{"compound": "MgScSe2I", "space_group": "I-4m2", "method": "DFT (PBEsol)", "Debye temperature from elastic wave velocities [K]": 192.5}
{"compound": "orthorhombic ordered Si0.5Sn0.5", "space_group": "No. 51", "method": "DFT (PBEsol)", "Debye temperature from elastic wave velocities [K]": 299.1}